Calculated properties

We ran DFT (PBEsol) on Au₄In₄Te₇Se (No. 8) and found that its reciprocal of the direction-averaged inverse hole effective mass is 0.362 mₑ and its formation energy referenced to the I4̄2m phases of AuInTe₂ and AuInSe₂ is 2.899 meV/atom. When Sc₃RhAl₃Sn₂(101̄0) (No. 189) (12.0-Å-thick slab) is calculated with HISS, the N(E) within ~0.2 eV of EF is 0.300 states/eV per atom. When Sr3CoC3PN2 (Pm) is calculated with hybrid DFT (HSE06), the volume is 19.2 A^3/atom. We ran r2SCAN+rVV10 on Cl substituting for S in Y₂SSe₂ (No. 63) (1/6 substitution) and found that its calculated widest gap in the density of states around EF is 0.831 eV and its calculated energy gap between occupied and unoccupied states is 0.000 eV. When a sheet of GeO is calculated with HISS, the electron affinity (EA) is 2.50 eV. When AuTeH (No. 2) is calculated with rVV10, the unit-cell edge length a is 4.118 Å, the b lattice parameter is 6.586 Å and the length of lattice vector c is 6.672 Å. When LaCN₂F (No. 11) is calculated with HISS, the calculated Eg is 4.76 eV. We ran hybrid DFT (HSE06) on a neutral N interstitial in La2Ir4ZnGe3 (P-4m2) (30-atom cell, from the pure elements) (remark: doubtful: it includes the strain energy of another functional's geometry) and found that its ΔEf is 1.20 eV.